[DFT (PBEsol)] (010) oP10-FeB₄ surface, 10.5 Å thick film: D(E) averaged from about 0.2 eV below to about 0.2 eV above E_F = 0.308 states/eV per atom
[r2SCAN meta-GGA] (001) Ba₅As₂ surface in C2/c, 8.6 Å thick film: average distance from each atom to its closest neighbor = 3.195 Å, film thickness (nucleus to nucleus) = 7.463 Å, shortest nearest-neighbor distance = 3.150 Å
[DFT-LDA] Mn4GaC2As in P-6m2 (remark: doubtful: it includes the strain energy of another functional's geometry): formation energy = -0.12 eV per atom
[WC] (100) Cs₄TeHI surface in I4mm, 8.5 Å thick film: theoretical direct gap E_g,dir = 1.019 eV
[r2SCAN+D3(BJ)-ATM] (001) BaTiO₃ surface in C2/m, 12.1 Å thick film: specific surface energy = 0.84 J m⁻²
[mBJ] wurtzite GaN in P63mc, Hf substituting for Ga, 1 in 18 (remark: doubtful): extinction coefficient k at 193 nm = 0.783
[DFT (PBEsol)] YAlGe in I4/mmm, La substituting for Y, 1 in 10: substitution energy E_sub = 0.28 eV
[HSE06 hybrid DFT] Sc2Ge2Se5 in Cm, neutral Sc vacancy (site 1 of 2), 36-atom cell: theoretical largest energy gap near the Fermi level = 1.122 eV, theoretical occupied-unoccupied gap = 0.000 eV
[DFT (PBEsol)] Mn₃Ir₂Pt₁₀Ga in Pmm2, two widely spaced dopants: D(E) averaged from about 0.4 eV below to about 0.4 eV above E_F = 0.798 states/eV per atom, spin polarization near the Fermi level = 37.11 %, net spin magnetisation per cell = 11.29 μB, maximum local spin moment = 3.565 μB, defect pairing energy (negative when pairing is favourable) = 0.096 eV
[vdW-DF] Ag8Sn3 in C2/m, Al substituting for Sn (next to 11 Ag and 1 Sn), 1 in 9 (remark: doubtful: it includes the strain energy of another functional's geometry): substitution energy E_sub = -0.26 eV
[PET-OMat-S (machine-learned potential)] VAgGa in P4/nmm, substitutional tantalum impurity at the vanadium site, 1 out of 8: substitution energy E_sub = 0.47 eV
[r2SCAN meta-GGA] (0001) Mg₃YZn₃ surface in P6₃/m, 4.5 Å thick film: theoretical energy gap = 0.00 eV
[DFT (PBEsol)] HfNb₂Si₂, (100) thin film, ca. 10 Å thick, in the ordered crystal's own setting: D(E) averaged from about 0.2 eV below to about 0.2 eV above E_F = 0.777 states/eV per atom
[HISS] (112̄0) Y₂Cu₂GeSn surface in P3m1, 8.7 Å thick film (remark: doubtful): D(E) averaged from about 0.2 eV below to about 0.2 eV above E_F = 0.202 states/eV per atom
[r2SCAN meta-GGA] MgPdNiO₄ in Imma, substitutional iridium impurity at the palladium site, 1 out of 4: length of lattice vector a = 5.879 Å, b-axis length = 6.051 Å, unit-cell parameter c = 8.544 Å, average distance from the dopant site to its 6 nearest neighbors = 2.020 Å, relative change in volume per atom = 0.145 %
[HSE06+D3(BJ)] TiNbSe in P4/nmm, 2D form, 2-layer (remark: doubtful): work function = 4.38 eV
[DFT (PBEsol)] (112̄0) TmPtP surface in P6̄m2, 4.1 Å thick film: average distance from each atom to its closest neighbor = 2.482 Å, film thickness (nucleus to nucleus) = 2.385 Å, shortest nearest-neighbor distance = 2.315 Å
[vdW-DF2] Ta₄WSe₁₀, substitutional bismuth impurity at the tantalum site (site 4 of 4) in a sheet, 1 out of 8: work function = 5.73 eV
[TPSS] Ta2NbVO10 in P-4m2 (remark: doubtful): harmonic average of the effective mass of holes over crystal directions = 1.661 m_e
[rVV10] SrBiSe2F in P4/nmm, sheet, 1 layer: theoretical direct gap E_g,dir = 0.819 eV
[r2SCAN meta-GGA] Sc2Sn3Bi in I41/amd, neutral Bi-on-Sc antisite, 24-atom cell: average displacement of first-nearest-neighbor atoms away from the defect site = 0.071 Å, displacement d_max of the most displaced host atom = 0.260 Å
[DSH] HNiOF in R3m: theoretical largest energy gap near the Fermi level = 7.030 eV, theoretical occupied-unoccupied gap = 7.030 eV, maximum local spin moment = 1.824 μB
[r2SCAN+SOC] Cu₂Al₃ in P3̄m1, substitutional germanium impurity at the copper site, 1 out of 12 (remark: doubtful): substitution energy E_sub = 2.02 eV
[r2SCAN meta-GGA] CdSbO₃ in R3: formation energy = -1.34 eV per atom